DFT results

Q: What does transition-state theory on rev-vdW-DF2//r2SCAN+rVV10 give for the reaction GeCl4(g) → GeCl3* + Cl* (dissociative adsorption) at neighbouring atoms of two dimers in one row (bare Ge and bare Ge) on otherwise H-passivated Si(001)-2×1 surface (surface supercell of 2.36 nm²) (remark: r2SCAN+rVV10 missed its lab check on barriers; a lower path may exist; its electronic state is in doubt)?
A: The log10 k_ads→TS (k in s⁻¹) at 800 °C is 12.2 and the log10 k_ads→TS (k in s⁻¹) at 1000 °C is 12.2.

Q: What does transition-state theory on rev-vdW-DF2//r2SCAN+rVV10 give for the reaction O-WF5* + Si2H6 → O-WHF4* + SiH2(SiH3)F (ligand swap with a co-reactant; following O-H* + WF6 → O-WF5* + HF; the grafted W is bonded to one O of the surface) on hydroxylated (101) surface of α-cristobalite SiO2, 4.9 OH nm⁻², all single silanols (surface supercell of 1.63 nm²) (remark: not checked against measurements)?
A: The log10 k_ads→TS (k in s⁻¹) at 300 °C is 1.9 and the log10 k_ads→TS (k in s⁻¹) at 400 °C is 3.3.

Task: estimate the transition-state theory on rev-vdW-DF2//r2SCAN+rVV10 result for the reaction Si-H* + Sn(NMe2)4 → Si-Sn(NMe2)3* + HNMe2 (ligand exchange on a hydrogen-ended surface) on H-terminated Si(100)-(2×1) with one H per dimer atom (surface supercell of 1.18 nm²) (remark: not checked against measurements).
Answer: log10 k_ads→TS (k in s⁻¹) at 100 °C 7.2, log10 k_ads→TS (k in s⁻¹) at 200 °C 8.4, log10 k_ads→TS (k in s⁻¹) at 300 °C 9.2 and log10 k_ads→TS (k in s⁻¹) at 400 °C 9.8

Task: estimate the transition-state theory on RPBE//r2SCAN+rVV10 result for the reaction H* + H* → H2(g) (recombinative desorption) at an atom of a step's edge and a top atom bonded to it (Si-H and C-H) on H-covered 4H-SiC(000-1) with bilayer steps (2.62 nm² cell) (remark: r2SCAN+rVV10 missed its lab check on barriers).
Answer: log10 k (k in s⁻¹) at 1100 °C 1.9, log10 k (k in s⁻¹) at 1350 °C 3.8 and log10 k (k in s⁻¹) at 1600 °C 5.1

Task: estimate the transition-state theory on ωB97M-V//r2SCAN+rVV10 result for the reaction HfCl3* → HfCl2* + Cl* (further dissociation; following HfCl4 → HfCl3* + Cl*; the grafted Hf is bonded to three N of the surface) on uncovered β-Si3N4(0001) (surface supercell of 1.50 nm²) (remark: not checked against measurements).
Answer: log10 k (k in s⁻¹) at 100 °C 3.4, log10 k (k in s⁻¹) at 200 °C 5.4, log10 k (k in s⁻¹) at 300 °C 6.6 and log10 k (k in s⁻¹) at 400 °C 7.5